Simulation summary

HgZn4Se3Te2 (space group R3m) was studied in PET-OMAD-S (machine-learned potential), where its bulk modulus equals 53 GPa. Within r2SCAN meta-GGA, Al2In3P3Sb2 (space group Cm) is found to have a formation energy of -0.36 eV per atom.